| Formula | Space group | Case | Theory | Remark | Result |
|---|---|---|---|---|---|
| monoclinic Sr4Ca3Au2 | C2/m | - | r2SCAN | - | a-axis length 18.58 angstrom; b-axis lattice constant 4.188 angstrom; unit cell dimension c 10.17 angstrom |
| Ba4O3 | P-43m | P substituting for O, 1 in 12 | r2SCAN | - | a-axis length 6.122 angstrom; mean dopant–neighbour distance over the 4 closest atoms 3.019 angstrom; volumetric strain based on volume per atom 3.015 % |
| TaWO4 | Cm | sheet, 2 layers | r2SCAN | - | computed band gap 0.00 eV |
| monoclinic BaV3O8 | P21/m | K-for-Ba substitution (K_Ba), 1/4 substitution | PBEsol | - | computed largest energy gap near the Fermi level 1.631 eV; computed gap between the highest occupied and lowest unoccupied levels 0.000 eV |
| Ba3SiO | Imma | P substituting for O, 1 in 6 | HSE06 | - | ΔE_sub 4.37 eV |
| Fe2Co3 | - | (0001) film, about 10 Å thick ({111} on the underlying cubic axes), with Ru for the outermost Fe | PBEsol | - | WF 5.33 eV |
| monoclinic In5GaP5As | Cm | Te-for-P substitution (Te_P) (site 5 of 5), 1/15 substitution | r2SCAN | doubtful | ΔE_sub 0.73 eV |
| orthorhombic ordered AgTe0.5S0.5(100) surface | Cmc21 | 8.9 Å thick layer | r2SCAN | - | E_vac − E_CBM 3.97 eV |
| orthorhombic Ni2PO5 | Fddd | neutral interstitial H (H_i), 32-atom cell, chemical potentials of the pure elements | r2SCAN | - | defect formation enthalpy ΔH_f -0.50 eV |
| tetragonal Zr3Ti2Ag(101) surface | P4/mmm | 11.9 Å thick layer | r2SCAN+SOC | - | density of states within about 0.2 eV of the Fermi energy 1.015 states/eV per atom |
| tetragonal Ca2Pt2Pd2P3(100) surface | I-4m2 | 4.1 Å thick layer | HSE06 | doubtful: it includes the strain energy of another functional's geometry | surface energy per unit area 1.26 J/m^2 |
| Mg2NiCu3 | R-3m | Zn substituting for Mg, 1 in 8 | HSE06 | - | density of states within about 0.4 eV of the Fermi energy 0.272 states/eV per atom |
| orthorhombic ordered ZnS0.2Te0.8 | Imm2 | - | PBEsol | - | hole effective mass (harmonic mean over directions) 0.359 m_0; G_Hill 25.69 GPa; Young's modulus (Voigt–Reuss–Hill average) 66.51 GPa; ν_VRH 0.294; longitudinal wave speed c_L in a polycrystal 3.982 km s⁻¹ |
| rhombohedral NaRhSe2 | R-3m | - | PBEsol | - | atomic volume 20.1 A^3/atom |
| monoclinic Ba2YB2O6Cl | P21/m | Sr-for-Y substitution (Sr_Y), 1/4 substitution | mBEEF | - | cell spin magnetic moment 0.998 μB; highest spin magnetic moment among all atomic sites 0.086 μB |
| tetragonal MgNi3 | P-4m2 | neutral Ni vacancy defect (v_Ni) (16-fold site), 24-site supercell | r2SCAN | - | average outward displacement of the defect's nearest neighbors 0.018 angstrom; maximum displacement of a host atom from its unrelaxed position 0.077 angstrom |
| Pb5SnS5Te | Cm | neutral Pb vacancy (site 1 of 5), 36-atom cell | HSE12s | - | computed largest energy gap near the Fermi level 1.534 eV; computed gap between the highest occupied and lowest unoccupied levels 1.534 eV |
| monoclinic ordered Ga0.6Al0.4As0.8Sb0.2(010) surface | Cm | 8.2 Å thick layer | HSE12s | - | E_vac − E_CBM 3.92 eV |
| monoclinic ordered In0.5Ga0.5LuO3 | C2/m | - | optB88-vdW | doubtful: it includes the strain energy of another functional's geometry | E_f -2.91 eV atom⁻¹ |
| tetragonal SrTaIr(100) surface | P4/nmm | 4.5 Å thick layer | r2SCAN | - | WF 2.40 eV |
| trigonal PbGeTeO6(11-20) surface | P312 | 5.1 Å thick layer | LDA | - | E_vac − E_CBM 3.94 eV |
| AlPS4 | C2/m | - | rVV10 | - | lowest zone-centre optic mode frequency (negative when imaginary) 78.74 1/cm |
| rhombohedral TeSe2 | R-3m | 2D sheet, 3-layer stack | rVV10 | - | ionization potential 5.69 eV |
| tetragonal NbNiAl2(110) surface | P4/mmm | 6.0 Å thick layer | r2SCAN+rVV10 | - | density of states within about 0.2 eV of the Fermi energy 0.644 states/eV per atom |
| cubic BN | F-43m | As-for-B substitution (As_B), 1/27 substitution | PBEsol | - | ΔE_sub 12.68 eV |
| NiCu5 | Amm2 | neutral Cu vacancy (site 3 of 5), 36-atom cell, Ni-rich | r2SCAN+rVV10 | - | defect formation enthalpy ΔH_f 1.22 eV |
| D022 TaAl3 | I4/mmm | - | TM | - | density of states within about 0.4 eV of the Fermi energy 0.185 states/eV per atom |
| perovskite RbUO3 | - | - | r2SCAN | - | magnetization M 0.20 μB/atom |
| triclinic ordered CdS0.1Se0.5Te0.4 | P1 | neutral Se vacancy defect (v_Se) (site 5 of 5), 40-atom cell, chemical potentials of the pure elements | HSE06 | doubtful: it includes the strain energy of another functional's geometry | defect formation enthalpy ΔH_f 2.85 eV |
| tetragonal MnGaSn(001) surface | I4/mmm | 12.2 Å thick layer | PBEsol+SOC | - | density of states within about 0.2 eV of the Fermi energy 0.749 states/eV per atom; highest spin magnetic moment among all atomic sites 2.414 μB; maximum absolute site-resolved orbital moment m_orb 0.025 μB |
| orthorhombic CaGe2O5 | - | Au-for-Ge substitution (Au_Ge) (6-fold site), 1/8 substitution | GW (G₀W₀@r2SCAN) | - | computed largest energy gap near the Fermi level 2.044 eV; computed gap between the highest occupied and lowest unoccupied levels 2.044 eV |
| orthorhombic Cs2AgAuCl4F2 | Fmmm | - | PBEsol | doubtful: two programs disagree under PBEsol | computed band gap 0.47 eV |